Simulation summary

We ran r²SCAN+rVV10 on orthorhombic WMoO6 (Pmn21) and found that its maximum first-shell bond length around oxygen is 2.045 Å.